First-principles data

Heusler Pd2ScAl in Fm-3m; TASK (remark: not checked against measurements; the lattice has imaginary phonons at 295 K in one or more functionals); Fermi surface area summed over both spins 31.8 Å⁻²; mean Fermi velocity 7.63 ×10⁵ m/s; density of states at the Fermi level 0.426 states/(eV atom)
α-quartz SiO2, Vac_O–Vac_O pair, charge +1, spin 1/2, about C1 symmetry, nucleus: Si with 4 O at 1.58 to 1.81 Å, part of the defect, 4.85 Å from the atom with the most spin; PBEsol on HSE06 geometries (remark: this charge is never the stable one); net spin on the atom (in its Voronoi cell) 0.001 electrons
clean GaN(10-10), reaction Zn(C2H5)2(g) → ZnC2H5* + C2H5* (dissociative adsorption; ZnC2H5 goes to the N atom and C2H5 to the Ga atom) at two bonded surface atoms (bare Ga and bare N), 1.32 nm² cell; HSE06-D3(BJ)//r2SCAN+rVV10 (remark: not checked against measurements); reaction energy (from the separated reactants to the product) -2.88 eV
Ga segregated at the Σ9 (221)[1-10] symmetric tilt grain boundary in fcc Ag, A = 0.76 nm² per solute; GGA-PBEsol (remark: the same calculation in r2SCAN missed its lab check); segregation energy from a substitutional site in bulk Ag (negative if bound) (most stable site) -0.25 eV
amorphous multicomponent oxide with In, Ga and Zn cations in a mole ratio of 3:2:1, H atom (neighbours In at 2.02 Å (which has 5 O), In at 2.16 Å (5 O), In at 2.32 Å (4 O); nearest O at 2.53 and 2.81 Å) at an O vacancy holding one H (charge 0; as H on metal; the missing O was bonded to 3 In; nearest metals In at 2.0 Å, In at 2.3 Å, In at 2.5 Å, In at 3.0 Å and In at 3.5 Å); r²SCAN (remark: not checked against measurements; a learned potential made the glass; it may ionize in a larger cell; this form is never the stable one in HSE06); isotropic ¹H hyperfine coupling 102 MHz; principal ¹H hyperfine value (smallest in size) 98.0 MHz; principal ¹H hyperfine value (middle in size) 98.0 MHz; principal ¹H hyperfine value (largest in size) 110 MHz
Ga on Hf's site near the interface of amorphous HfO2 on amorphous InGaZn4O7, 0.7 Å into the amorphous HfO2 from interface 1, at a site bonded to 5 O; HSE (remark: one site in one model; shallow levels aren't counted); stable charge with the Fermi level at the VBM of amorphous InGaZn4O7 1 e; stable charge with the Fermi level at the CBM of amorphous InGaZn4O7 -1 e
gas-phase reaction La(OtBu)3 → La(OtBu)2 + OtBu; ωB97M(2)//PBE0-D3(BJ) (remark: not checked against measurements); bond dissociation enthalpy at 298 K 451.0 kJ/mol
reaction [Au(H2O)4]³⁺ + C3H4N2 ⇌ [Au(C3H4N2)(H2O)3]³⁺ + H2O in aqueous solution, ligand, in any protonation state: pyrazole; ωB97M-V/SMD//B3LYP-D4 with 12 explicit outer waters (remark: this method missed its lab check; the method's mean absolute error on like measurements is 1.8 log units); log10 of the binding constant at 25 °C 10.3; standard Gibbs energy of reaction at 25 °C -58.9 kJ/mol
orthorhombic PdSi in #62, 0.2 at% Pd above stoichiometry; PBEsol + dilute-defect thermodynamics (remark: the same calculation in r2SCAN missed its lab check on diffusion in compounds); effective activation energy at 300 °C of diffusion by the Si vacancy, formation plus migration (along c) 1.40 eV; effective activation energy at 300 °C of diffusion by the Pd interstitial, formation plus migration (along c) 2.82 eV; effective activation energy at 300 °C of diffusion by the Si interstitial, formation plus migration (along c) 4.21 eV
β-Ga2O3, N_O–C_O pair, charge 0, spin 1/2, on the O site with 3 Ga at a mean 1.87 Å and the O site with 3 Ga at a mean 1.87 Å, about Cs symmetry, nucleus: Ga with 5 O at 1.95 to 2.21 Å and 1 C at 2.01 Å, 2.01 Å from the atom with the most spin; HSE (remark: this charge is never the stable one); quadrupole coupling eQVzz/h of ⁶⁹Ga -43.0 MHz; field-gradient asymmetry η 0.46; net spin on the atom (in its Voronoi cell) -0.003 electrons; net s spin on the atom (in its PAW sphere) -0.007 electrons; net p spin on the atom (in its PAW sphere) -0.005 electrons; net d spin on the atom (in its PAW sphere) 0.003 electrons
wet chemical oxidation of the Si-Si bond of Si(OH)3-SiH3 (Si cluster model) with aqueous H2O2, 1 further explicit water, etchant at 1 mol/L, multistep oxidation; r2SCAN-D4/SMD//B3LYP-D4 (remark: this method missed its lab check); Gibbs energy of the reactant complex relative to the separated reactants (25 °C) 19.8 kJ/mol; Gibbs energy of the first transition state relative to the separated reactants (Si-O forms and 2 H transfers, 25 °C) 91.6 kJ/mol; Gibbs energy of the intermediate relative to the separated reactants (adduct, 25 °C) 49.3 kJ/mol; Gibbs energy of the second transition state relative to the separated reactants (Si-O forms, Si-Si breaks, O-O breaks and H transfer, 25 °C) 49.1 kJ/mol; Gibbs energy of the product complex relative to the separated reactants (25 °C) -526.2 kJ/mol
removal of one bromine atom from an isolated CoBr(CO) molecule to leave Co(CO); B2GP-PLYP-D3(BJ)//ωB97X-D3(BJ) (remark: not checked against measurements); bond dissociation energy at 0 K 4.35 eV
amorphous MoO3 slab with a surface OH density of 4.1 per nm², modeling the native oxide on molybdenum, reaction O-H* + MoO2Cl2 → O-MoO2Cl* + HCl, in-plane cell area 1.46 nm²; r2SCAN+rVV10 (remark: this method missed its lab check on barriers; from a constrained structure, not a true saddle; one patch of a glass that a learned potential made); activation barrier (from the adsorbed state) 0.96 eV; transition-state energy (relative to the separated reactants) 0.02 eV
monoclinic HfO2(010) between TiN(001) electrodes with 3.7 more O per nm², N atom (bonded to 5 Ti at 2.08 to 2.19 Å; 2.9 Å from the defect's centre; in the electrode's outer plane) at F on N's site (in the electrode's outer plane) in a stack; PBEsol ΔSCF on r2SCAN geometries (remark: atoms' shifts narrowly missed their lab check; one small model of the interface); core-level N 1s binding energy (from the Fermi level, calibrated to one measured line) 396.65 eV; core-level N 1s binding-energy shift (relative to the mean line inside the electrode without the defect) -0.72 eV; initial-state part of the N 1s shift (relative to the mean line inside the electrode without the defect) -0.64 eV; final-state (screening) part of the N 1s shift (relative to the mean line inside the electrode without the defect) -0.08 eV
Hf0.5Zr0.5O2 (polar orthorhombic Pca2₁) doped with Y on 12.5% of the cation sublattice and charge-balanced by vacancies on 3.12% of O sites, ε_biax = -2%, (111) film, one Hf14Zr14Y4O62 SQS, monodomain, axes: 1 long, 3 along P (P = 0 in fluorite); DFT-LDA (remark: not checked against measurements); piezoelectric constant e33 -1.23 C/m²; piezoelectric constant e31 0.25 C/m²; piezoelectric constant e32 -1.14 C/m²; piezoelectric constant e15 0.23 C/m²; piezoelectric constant e24 0.84 C/m²
amorphous ternary oxide containing indium and gallium in a mole ratio of 1 to 5, Ga atom (neighbours O at 1.76, 1.83, 1.85 and 1.90 Å; nearest metal Ga at 2.97 Å; 4.24 Å from the defect) at an O vacancy (charge +1; the missing O was bonded to 1 In and 2 Ga; nearest metals Ga at 2.1 Å, In at 2.1 Å, Ga at 2.6 Å, Ga at 2.9 Å and Ga at 3.4 Å); LAK on r2SCAN geometries (remark: a learned potential made the glass; it may ionize in a larger cell; this form is never the stable one in HSE06); net s spin on the atom (in its PAW sphere) 0.008 electrons; net p spin on the atom (in its PAW sphere) 0.007 electrons; net d spin on the atom (in its PAW sphere) 0.001 electrons